First-principles data

HgZnSiSe₂S₂ [P4̄, tetragonal], 2/2 superlattice by PET-OMAD-S (machine-learned potential) -> atomic volume 22.6 Å³ per atom